DFT results

r2SCAN meta-GGA predicts that the tetragonal polymorph of ZrO2 (P42/nmc) (in-plane lattice fixed to the polar phase's (101) plane at +3% biaxial strain, most stable orientation of this phase) (remark: not checked against measurements; the tetragonal cell is distorted, and is tetragonal only on average) has a mean optical dielectric constant of 4.97.
r2SCAN+rVV10 gives tetragonal (P42/nmc) HfO2 with Sn on 6.25% of the cation sites (clamped to the polar phase's (001) plane at -2% biaxial strain, in its own lowest orientation, one quasi-random Hf30Sn2O64 cell) (remark: not checked against measurements; the tetragonal cell is distorted, and is tetragonal only on average) a mean optical dielectric constant of 4.67.
r2SCAN meta-GGA gives Hf0.5Zr0.5O2:Si (Pca2₁, Si on 3.12% of cation sites) (fully relaxed, single Zr16Hf15SiO64 SQS) (remark: not checked against measurements) a mean optical dielectric constant of 4.85.
r2SCAN+rVV10 gives tetragonal (P42/nmc) Hf0.5Zr0.5O2 with Dy on 12.5% of the cation sites and compensating vacancies on 3.12% of the O sites (stress-free, one quasi-random Hf14Zr14Dy4O62 cell) (remark: not checked against measurements; the tetragonal cell is distorted, and is tetragonal only on average; nearer to cubic than to tetragonal) a mean optical dielectric constant of 4.82.